{"compound": "HgGe2S2", "space_group": "R-3m", "system": "(11-20) slab, thickness t = 7.1 Å", "method": "SCAN+rVV10", "remark": "doubtful: it includes the strain energy of another functional's geometry", "surface energy [J m-2]": 0.39}
{"compound": "MgSc2In", "space_group": "Cmcm", "system": "substitutional lead impurity at the indium site (Pb(In)), site fraction 1/12", "method": "PET-MAD-S 1.6 (machine-learned potential)", "substitution energy [eV]": 0.15}
{"compound": "Fr3Cu3As2", "space_group": "R-3m", "system": "neutral H interstitial, 32-atom cell, from the pure elements", "method": "PET-MAD-S 1.6 (machine-learned potential)", "defect formation enthalpy ΔHf [eV]": 0.96}
{"compound": "LaCuNiGe2", "space_group": "P4/nmm", "system": "(100) slab, thickness t = 8.4 Å", "method": "r2SCAN meta-GGA", "density of states N(E) averaged over approximately EF ± 0.2 eV [states/eV per atom]": 0.583}
{"compound": "CaAu2Si2", "space_group": "I4/mmm", "system": "(100) surface, 6.5 Å film", "method": "HSE12+SOC", "theoretical band gap Eg [eV]": 0.00}
{"compound": "TaWSe4", "space_group": "Pmma", "system": "neutral tungsten antisite on the selenium site (W(Se)) (next to 2 Ta and 1 W), 24-atom host supercell, chemical potentials taken from the elemental phases", "method": "PET-OMAD-S (machine-learned potential)", "remark": "doubtful: it includes the strain energy of another functional's geometry", "defect formation enthalpy ΔHf [eV]": 5.13}
{"compound": "CaRu4Sn6", "space_group": "I-42m", "method": "r2SCAN meta-GGA", "V/N [Å³ per atom]": 21.2}
{"compound": "Ta2NbGe2", "space_group": "P4/mbm", "system": "(100) surface, 6.8 Å film", "method": "DFT-LDA", "work function φ [eV]": 4.71}
{"compound": "CuRhSiS4", "space_group": "Imma", "system": "substitutional platinum impurity at the rhodium site (Pt(Rh)), site fraction 1/4", "method": "DFT (PBEsol)", "substitution energy [eV]": 1.19}
{"compound": "ordered InAs0.2P0.6Sb0.2", "space_group": "P1", "method": "MACE-MPA-0 (machine-learned potential)", "bulk modulus [GPa]": 58}
{"compound": "Cs2La2SSe3", "space_group": "P3m1", "method": "PBEsol+D3", "remark": "doubtful: it includes the strain energy of another functional's geometry", "enthalpy of formation [eV/atom]": -1.96}
{"compound": "Y3RhIn2Al3", "space_group": "P-62m", "system": "(10-10) surface, 12.3 Å film", "method": "DFT (PBEsol)", "surface energy [J m-2]": 1.29}
{"compound": "ordered Hf0.5Zr0.5S3", "system": "atomically thin sheet", "method": "SevenNet-l3i5 (machine-learned potential)", "maximum zone-centre vibrational frequency of the computational cell [cm-1]": 492.3, "ΔE_mix vs. isostructural 2D ZrS3 and 2D HfS3 [meV/atom]": 1.142}
{"compound": "ordered ZnS0.75Se0.25", "space_group": "R3m", "method": "PBEsol+D3", "theoretical maximum gap around the Fermi energy [eV]": 1.468, "theoretical HOMO-LUMO energy gap ΔEHL [eV]": 1.468}
{"compound": "ordered Mg0.125Cd0.625Hg0.25Se", "space_group": "Cm", "method": "PET-OMAD-S (machine-learned potential)", "V/N [Å³ per atom]": 28.0}
{"compound": "ordered Mg0.8Cd0.2Te", "space_group": "R3m", "method": "HSE06 hybrid DFT", "unit cell dimension a [Å]": 4.584, "unit-cell edge length c [Å]": 56.06, "D_calc [g/cm^3]": 4.139, "average nearest-neighbor distance [Å]": 2.800, "shortest interatomic distance [Å]": 2.794}
{"compound": "α-NaVO3", "system": "substitutional fluorine impurity at the oxygen site (F(O)) (2-fold site), site fraction 1/24", "method": "DFT (PBEsol)", "substitution energy [eV]": 0.87}
{"compound": "VMoPt4Si6", "space_group": "Pm", "system": "neutral platinum-site vacancy (v(Pt)) (site 1 of 4), 24-atom host supercell, chemical potentials taken from the elemental phases", "method": "r2SCAN meta-GGA", "defect formation enthalpy ΔHf [eV]": 2.73}
{"compound": "ScV2Ga4", "space_group": "I4/mmm", "method": "r2SCAN meta-GGA", "V/N [Å³ per atom]": 15.3}
{"compound": "MgZn5S3Te3", "space_group": "P3m1", "system": "neutral zinc-site vacancy (V(Zn)) (site 4 of 5), 36-atom host supercell, chemical potentials taken from the elemental phases", "method": "r2SCAN meta-GGA", "defect formation enthalpy ΔHf [eV]": 2.32}
{"compound": "Ga3AlBAs5", "space_group": "Cm", "system": "substitutional tin impurity at the gallium site (Sn(Ga)) (site 2 of 3), site fraction 1/15", "method": "r2SCAN+rVV10", "theoretical maximum gap around the Fermi energy [eV]": 0.855, "theoretical HOMO-LUMO energy gap ΔEHL [eV]": 0.000}
{"compound": "Ti2Ta", "system": "(10-11) film, about 9 Å thick, with Sc for the outermost Ti", "method": "N12-SX", "work function φ [eV]": 3.60}
{"compound": "Y2S2Se", "space_group": "Immm", "system": "substitutional arsenic impurity at the sulfur site (As(S)), site fraction 1/14", "method": "r2SCAN meta-GGA", "unit cell dimension a [Å]": 4.027, "lattice parameter b [Å]": 5.410, "unit-cell edge length c [Å]": 12.76, "average distance from the dopant site to its 4 nearest neighbors [Å]": 2.892, "ΔV_atom/V_atom [%]": 0.489}
{"compound": "MgNi2O4", "space_group": "Cmcm", "system": "substitutional cobalt impurity at the nickel site (Co(Ni)), site fraction 1/12", "method": "r2SCAN meta-GGA", "substitution energy [eV]": -0.66}